Calculations on CH<sub>3</sub>CH(CH<sub>3</sub>)NC(CH<sub>3</sub>)(O)NC(CH<sub>3</sub>)CH<sub>3</sub> on Co(0001) with r²SCAN+rVV10//rev-vdW-DF2 (remark: the same calculation in rev-vdW-DF2 missed its lab check) yield a formation energy relative to CH<sub>4</sub>(g), NH<sub>3</sub>(g), H<sub>2</sub>O(g) and H<sub>2</sub>(g) of 7.21 eV.
With DFT-r2SCAN, we obtain for F interstitial in amorphous InGaZnO<sub>4</sub> (cooling rate 3 K/ps) (fluoride bridging three In atoms when the charge is -1, In–F bonds 2.15 Å, 2.24 Å and 2.29 Å long, E<sub>F</sub> at the conduction band bottom, F chemical potential taken from ½F<sub>2</sub>) (remark: a learned potential made the glass; not checked against measurements; one site in one model) an energy required to form the defect in charge state -1 of -3.21 eV.
Calculations on an O vacancy near the interface of SiO2 on the polar faces of GaN (4.4 Å into the amorphous SiO2 from interface 1, the Ga face, (0001), of GaN against SiO2, at a site bonded to 2 Si, Fermi level at the VBM of GaN, against O2 molecules) with DFT-HSE06 (remark: one site in one model; the defect moves or rebonds away from this site; not converged with the cell's size; not checked against measurements) yield a formation energy of the +2 charge state of -1.76 eV.
With rev-vdW-DF2, we obtain for RhCl(CO) on Rh(111) (remark: this method missed its lab check) a formation energy relative to Rh(s), CH<sub>4</sub>(g), H<sub>2</sub>O(g), HCl(g) and H<sub>2</sub>(g) of 0.42 eV.
Calculations on Co(PF<sub>3</sub>)<sub>2</sub> on Co/Si-terminated CoSi(100) with RPBE//rev-vdW-DF2 (remark: the same calculation in rev-vdW-DF2 missed its lab check; a bond is so stretched that an adsorbate may be little more than its pieces; some starts fell apart, so it may be short-lived) yield an E<sub>form</sub> using solid Co and HF, PH<sub>3</sub> and H<sub>2</sub> gases as references of -3.48 eV.
Calculations on TiCl<sub>2</sub> on the Si/Ti-terminated C54 TiSi<sub>2</sub>(131) surface (a < b < c setting) with rev-vdW-DF2 (remark: this method missed its lab check) yield a formation energy (reference species: Ti(s), HCl(g), H<sub>2</sub>(g)) of -5.23 eV.
With r²SCAN+rVV10//rev-vdW-DF2, we obtain for Ru(10-11) slab with adsorbed cyclo[C(C(C)(CH<sub>3</sub>))CHCHC(CH)CHCH] (remark: the same calculation in rev-vdW-DF2 missed its lab check) an E<sub>form</sub> using CH<sub>4</sub> gas and H<sub>2</sub> gas as references of 8.28 eV.
Calculations on the CH<sub>3</sub>CH<sub>2</sub>C adsorbate on a Ni/Si-terminated NiSi(010) slab (bulk axes b < a < c) with rev-vdW-DF2 (remark: this method missed its lab check) yield an E<sub>form</sub> using CH<sub>4</sub> gas and H<sub>2</sub> gas as references of 1.97 eV.
Calculations on interstitial F in amorphous In-Ga oxide (In:Ga = 1:5) (at a site where it rests at charge -1 as a fluoride ion, with F bonded to Ga at 2.03 Å, Ga at 2.09 Å, Fermi level at the conduction band minimum, against ½F2) with DFT-HSE06 (remark: a learned potential made the glass; not checked against measurements; one site in one model) yield an energy required to form the defect in charge state -1 of -3.18 eV.
Calculations on CH2CC adsorbed on Si-terminated NbSi2(10-12) with rev-vdW-DF2 (remark: this method missed its lab check) yield an E<sub>form</sub> using CH<sub>4</sub> gas and H<sub>2</sub> gas as references of 3.25 eV.
With HISS, we obtain for oxygen interstitial defect in a-Ga-Zn-O, Ga/Zn = 1/5 (at a site where it rests at charge 0 as a peroxide ion, with O bonded to Ga at 1.93 Å, Zn at 2.03 Å, Zn at 2.18 Å, and O bonded to Zn at 2.07 Å, Ga at 2.25 Å, Fermi level at the conduction band minimum, against ½O2) (remark: a learned potential made the glass; not checked against measurements, and a related check on crystals missed; a single hole may be bound too weakly; one site in one model) an energy required to form the defect in charge state -1 of -0.44 eV.
With rev-vdW-DF2, we obtain for atomic O on Ir(211) (remark: this method missed its lab check) an E<sub>form</sub> using H<sub>2</sub>O gas and H<sub>2</sub> gas as references of -0.20 eV.